Computed values

Crystal & Symmetry & System & Method & Remark & Result \\
\hline
α-quartz SiO$_{2}$(0001) slab at a geminal hydroxyl coverage of 9.7 OH/nm² & - & etch step (*O)SiF3 + H2(g) → *OH + SiHF3(g) (H2 breaking the last Si-O back bond; once the site has reacted with 1 HF), A$_{cell}$ = 1.44 nm² & transition-state theory on HSE06-D3(BJ)//r²SCAN+rVV10 & r2SCAN+rVV10 missed its lab check on barriers & log10 of the forward rate per vacant site (s⁻¹) from the gas at a reactant partial pressure of 1 Torr and 25 °C -32.2; log10 of the forward rate per vacant site (s⁻¹) from the gas at a reactant partial pressure of 1 Torr and 250 °C -17.1; log10 of the forward rate per vacant site (s⁻¹) from the gas at a reactant partial pressure of 1 Torr and 600 °C -9.2 \\
reaction Ru(tmm)* → Ru* + tmm* on Ru(10-15) & - & tmm: trimethylenemethane & optB88-vdW//rev-vdW-DF2 & the same calculation in rev-vdW-DF2 missed its lab check; the saddle is mainly another motion than the bond's breaking & forward barrier E$_{a}$,fwd, referenced to the adsorbed reactant 0.40 eV \\
β-Si$_{3}$N$_{4}$(0001) slab terminated by 6.0 NH$_{2}$ and 6.0 NH per square nanometer of surface & - & Hf atom (in Cl3Hf; bonded to 3 Cl, and to 4 N of the surface) of the adsorbed product of the step N-H* + HfCl4 → N-HfCl3* + HCl, surface coverage 0.67 nm⁻² & PBEsol ΔSCF on r²SCAN+rVV10 geometries & not checked against measurements; the product may have lower forms; less sure, as electrons probably drifted into a level that the hole pulls down; less sure for a transition metal in a compound & Hf 4f7/2 binding energy shift relative to Hf bonded to 4 Cl in gas-phase HfCl$_{4}$ -3.93 eV \\
o-hafnium oxide & Pca2$_{1}$ & Hf-site Pb (Pb$_\text{Hf}$), μ$_{i}$ = μ$_{i}$(pure element) for every species & r²SCAN with HSE06 band edges & not checked against measurements & formation energy (E$_{F}$ = E$_{g}$/2) 8.96 eV; stable charge state q at midgap E$_{F}$ -2 e \\